Simulation summary

When the gas-phase dissociative ionization e⁻ + Ru(CO)(CNMe) → Ru(CNMe)⁺ + CO + 2 e⁻ (CNMe: methyl isocyanide) is calculated with B2GP-PLYP-D3(BJ)//ωB97X-D3(BJ) (remark: not checked against measurements; a ground state's spin is unsure), the thermochemical threshold Eth(0 K) is 8.71 eV. When F-atom loss on electron ionization of gaseous IrF₃(NH₂) (products: IrF₂(NH₂)⁺ + F + 2 e⁻) is calculated with ωB97M-V//ωB97X-D3(BJ) (remark: not checked against measurements), the thermochemical threshold Eth(0 K) is 12.61 eV. When the gas-phase ion-pair formation e⁻ + SiMe3(iBu) → SiMe3⁻ + iBu⁺ (rearranged) + e⁻ is calculated with B2GP-PLYP-D3(BJ)//ωB97X-D3(BJ) (remark: not checked against measurements), the thermochemical threshold Eth(0 K) is 9.41 eV. We ran B2GP-PLYP-D3(BJ)//ωB97X-D3(BJ) on the gas-phase ion-pair formation e⁻ + Ta(NEtMe)2 → Ta(NEtMe)⁻ + NEtMe⁺ (rearranged) + e⁻ (remark: not checked against measurements) and found that its thermochemical threshold Eth(0 K) is 9.20 eV. When the gas-phase ion-pair formation e⁻ + HfCpF2 → HfF2⁺ + Cp⁻ + e⁻ is calculated with r2SCAN-D4//ωB97X-D3(BJ) (remark: not checked against measurements), the thermochemical threshold Eth(0 K) is 10.22 eV. When the gas-phase ion-pair process e⁻ + S(NH₂)₂ → H₂NS⁺ + NH₂⁻ + e⁻ is calculated with B2GP-PLYP-D3(BJ)//ωB97X-D3(BJ) (remark: not checked against measurements), the thermochemical threshold Eth(0 K) is 10.50 eV. We ran CCSD(T)//ωB97X-D3(BJ) on the gas-phase dissociative electron attachment e⁻ + SeCl(NMe2) → Se(NMe2) + Cl⁻ (remark: not checked against measurements) and found that its thermochemical threshold Eth(0 K) is -0.97 eV. We ran r2SCAN-D4//ωB97X-D3(BJ) on the CoOCl + Cl⁺ + 2e⁻ channel in the electron ionization of gas-phase CoOCl₂ (remark: not checked against measurements; the double hybrid and the other functionals disagree) and found that its thermochemical threshold Eth(0 K) is 15.45 eV. When the MoHF₄ + F⁺ + 2e⁻ channel in the electron ionization of gas-phase MoHF₅ is calculated with B2GP-PLYP-D3(BJ)//ωB97X-D3(BJ) (remark: not checked against measurements), the thermochemical threshold Eth(0 K) is 20.76 eV. We ran ωB97M-V//ωB97X-D3(BJ) on the gas-phase dissociative ionization e⁻ + Te(SiMe3)Cl → TeCl⁺ + SiMe3 + 2 e⁻ (remark: not checked against measurements) and found that its thermochemical threshold Eth(0 K) is 11.79 eV. When CH₂⁺ formation from an isolated C₂H₄ molecule (e⁻ + C₂H₄ → CH₂ + CH₂⁺ + 2e⁻) (parent molecule: ethylene) is calculated with PBE0-D3(BJ)//ωB97X-D3(BJ), the thermochemical threshold Eth(0 K) is 17.70 eV. When the gas-phase ion-pair formation e⁻ + La(vinyl)Cl2 → La(vinyl)Cl⁺ + Cl⁻ + e⁻ is calculated with CCSD(T)//ωB97X-D3(BJ) (remark: not checked against measurements), the thermochemical threshold Eth(0 K) is 7.18 eV. We ran CCSD(T)//ωB97X-D3(BJ) on the gas-phase dissociative ionization e⁻ + 1,3,5-C6H3F3 → C6H2F3 (SMILES Fc1[c]c(F)cc(F)c1) + H⁺ + 2 e⁻ (parent molecule: 1,3,5-trifluorobenzene) and found that its thermochemical threshold Eth(0 K) is 18.67 eV. When the gas-phase dissociative electron attachment e⁻ + InMe(OAc) → InMe + OAc⁻ is calculated with B2GP-PLYP-D3(BJ)//ωB97X-D3(BJ) (remark: not checked against measurements), the thermochemical threshold Eth(0 K) is -0.32 eV. When dissociative electron attachment to gas-phase C₂F₃Cl producing CFCl⁻ and CF₂ (parent molecule: chlorotrifluoroethylene) is calculated with PBE0-D3(BJ)//ωB97X-D3(BJ) (remark: not checked against measurements), the thermochemical threshold Eth(0 K) is 2.70 eV. When the gas-phase dissociative ionization e⁻ + ZrMeCl2 → ZrCl2⁺ + CH3 + 2 e⁻ is calculated with CCSD(T)//ωB97X-D3(BJ) (remark: not checked against measurements), the thermochemical threshold Eth(0 K) is 10.42 eV. We ran PBE0-D3(BJ)//ωB97X-D3(BJ) on the gas-phase ion-pair process e⁻ + GeH₃(NCO) → GeH₃⁺ + NCO⁻ + e⁻ (remark: not checked against measurements) and found that its thermochemical threshold Eth(0 K) is 8.71 eV. We ran CCSD(T)//ωB97X-D3(BJ) on the gas-phase dissociative ionization e⁻ + SnMe2I → SnMe2⁺ + I + 2 e⁻ (remark: not checked against measurements) and found that its thermochemical threshold Eth(0 K) is 9.51 eV. When the gas-phase dissociative ionization e⁻ + GaMe(AsH3) → GaMe + AsH3⁺ + 2 e⁻ is calculated with ωB97M-V//ωB97X-D3(BJ) (remark: not checked against measurements), the thermochemical threshold Eth(0 K) is 9.79 eV. When the gas-phase dissociative electron attachment e⁻ + SeH(SMe) → Se(SMe)⁻ + H is calculated with PBE0-D3(BJ)//ωB97X-D3(BJ) (remark: not checked against measurements), the thermochemical threshold Eth(0 K) is 0.93 eV. When gas-phase NH₂⁺ formation via e⁻ + SiCl₂(NH₂)₂ → SiCl₂(NH₂) + NH₂⁺ + 2e⁻ is calculated with CCSD(T)//ωB97X-D3(BJ) (remark: not checked against measurements), the thermochemical threshold Eth(0 K) is 15.91 eV. When H-atom loss on electron ionization of gaseous CH₂OH (products: HCHO⁺ + H + 2 e⁻) (parent molecule: hydroxymethyl radical) is calculated with CCSD(T)//ωB97X-D3(BJ) (remark: not checked against measurements), the thermochemical threshold Eth(0 K) is 12.06 eV. When the gas-phase dissociative ionization e⁻ + NEtMe → CH3CH2NCH2⁺ + H + 2 e⁻ (parent molecule: ethylmethylaminyl radical) is calculated with r2SCAN-D4//ωB97X-D3(BJ) (remark: not checked against measurements), the thermochemical threshold Eth(0 K) is 10.23 eV. We ran CCSD(T)//ωB97X-D3(BJ) on the gas-phase dissociative ionization e⁻ + InBr3(CO) → InBr2(CO)⁺ + Br + 2 e⁻ (remark: not checked against measurements) and found that its thermochemical threshold Eth(0 K) is 10.73 eV. When the gas-phase dissociative electron attachment e⁻ + GaEt2Cl → GaEtCl + C2H5⁻ is calculated with B2GP-PLYP-D3(BJ)//ωB97X-D3(BJ) (remark: not checked against measurements), the thermochemical threshold Eth(0 K) is 3.25 eV. We ran CCSD(T)//ωB97X-D3(BJ) on the SF₃Br + F⁺ + 2e⁻ channel in the electron ionization of gas-phase SF₄Br (remark: not checked against measurements; a species has a lower, rearranged form; the neutral has a lower form) and found that its thermochemical threshold Eth(0 K) is 18.74 eV. We ran r2SCAN-D4//ωB97X-D3(BJ) on the gas-phase dissociative electron attachment e⁻ + Ga(SiMe3)Cl2 → Ga(SiMe3)Cl + Cl⁻ (remark: not checked against measurements) and found that its thermochemical threshold Eth(0 K) is 0.73 eV. We ran ωB97M-V//ωB97X-D3(BJ) on the MoH₂F₂ + F⁺ + 2e⁻ channel in the electron ionization of gas-phase MoH₂F₃ (remark: not checked against measurements; a ground state's spin is unsure) and found that its thermochemical threshold Eth(0 K) is 21.74 eV. We ran ωB97M-V//ωB97X-D3(BJ) on fragmentation of a free InO molecule into the In⁻ anion and atomic oxygen upon electron capture (remark: not checked against measurements; an atom's spin-orbit lowering may be too small) and found that its thermochemical threshold Eth(0 K) is 3.12 eV. When the gas-phase ion-pair formation e⁻ + CBr2I2 → CBrI2⁺ + Br⁻ + e⁻ is calculated with ωB97M-V//ωB97X-D3(BJ) (remark: not checked against measurements), the thermochemical threshold Eth(0 K) is 6.54 eV. When the gas-phase dissociative electron attachment e⁻ + Te(NH2)(NEtMe) → Te(NEtMe) + NH2⁻ is calculated with CCSD(T)//ωB97X-D3(BJ) (remark: not checked against measurements), the thermochemical threshold Eth(0 K) is 1.51 eV. When the gas-phase dissociative electron attachment e⁻ + AlMe2(GeH3) → AlMe2⁻ + GeH3 is calculated with r2SCAN-D4//ωB97X-D3(BJ) (remark: not checked against measurements), the thermochemical threshold Eth(0 K) is 2.11 eV.